Task: estimate the HSE06 result for PoO(TeO3) (Ima2).
Answer: smallest HSE06 direct gap between the first and second conduction bands near the band edge (up to 5 eV) 0.17 eV

Task: estimate the HSE06 result for zinc sulphate (ZnSO4) (P2_12_12_1).
Answer: smallest HSE06 direct gap between the first and second conduction bands near the band edge (up to 5 eV) 1.93 eV

Task: estimate the HSE06 result for yttrium zirconate pyrochlore.
Answer: smallest HSE06 direct gap between the first and second conduction bands near the band edge (up to 5 eV) 1.93 eV

Q: What does HSE06 give for Si(SO4)2 (Pnnm)?
A: The smallest HSE06 direct gap between the first and second conduction bands near the band edge (up to 5 eV) is 2.66 eV.

Task: estimate the HSE06 result for tin(IV) selenide (SnSe2) (Fd-3m) (carriers: electrons).
Answer: smallest HSE06 direct gap between the first and second conduction bands near the band edge (up to 5 eV) 0.02 eV

Task: estimate the HSE06 result for BaMg3Ga2Ge2O10Cl2 (C2) (carriers: electrons).
Answer: smallest HSE06 direct gap between the first and second conduction bands near the band edge (up to 5 eV) 1.43 eV

Task: estimate the HSE06 result for Li2GdScNb20O32 (P1) (carriers: electrons) (remark: without spin-orbit coupling).
Answer: smallest HSE06 direct gap between the first and second conduction bands near the band edge (up to 5 eV) 0.07 eV

Q: What does HSE06 give for Tl2GeO3 (C2/c) (carriers: electrons)?
A: The smallest HSE06 direct gap between the first and second conduction bands near the band edge (up to 5 eV) is 0.03 eV.

Q: What does HSE06 give for delafossite AgScO2 (R-3m)?
A: The smallest HSE06 direct gap between the first and second conduction bands near the band edge (up to 5 eV) is 2.40 eV.

Q: What does HSE06 give for Al2Ge3O9 (P321) (carriers: electrons)?
A: The smallest HSE06 direct gap between the first and second conduction bands near the band edge (up to 5 eV) is 1.71 eV.

Q: What does HSE06 give for Bi4Ti3O12 (I4/mmm)?
A: The smallest HSE06 direct gap between the first and second conduction bands near the band edge (up to 5 eV) is 0.20 eV.

Q: What does HSE06 give for GeO(SeO4) (C2/c)?
A: The smallest HSE06 direct gap between the first and second conduction bands near the band edge (up to 5 eV) is 1.45 eV.

Q: What does HSE06 give for Fe11Ti(PO4)8 (P-1) (carriers: electrons) (remark: without spin-orbit coupling)?
A: The smallest HSE06 direct gap between the first and second conduction bands near the band edge (up to 5 eV) is 0.00 eV.

Q: What does HSE06 give for Mg4ZnO5 (Cmc21)?
A: The smallest HSE06 direct gap between the first and second conduction bands near the band edge (up to 5 eV) is 1.05 eV.